Formula; Symmetry; Case; Method; Remark; Isotropic hyperfine coupling constant of ¹⁷⁷Hf [MHz]; ¹⁷⁷Hf dipolar HFC A_dip (A∥ = A_iso + 2A_dip) [MHz]
o-hafnia; Pca2₁; (C_{O}–Va_{O}) defect complex, charge +3, spin 1/2, on the O site with 3 Hf at a mean 2.10 Å and the O site with 4 Hf at a mean 2.18 Å, about C1 symmetry, nucleus: Hf with 6 O at 2.02 to 2.18 Å, 2.99 Å from the atom with the most spin; PBEsol on HSE06 geometries; "the electron may be partly the host's own; the isotropic part lacks core polarization"; 15.9; 2.68